DFT results

zirconium monosulfide [#129], W substitutional on Zr, 1/16 substitution / GGA-PBEsol / substitution energy: 3.60 eV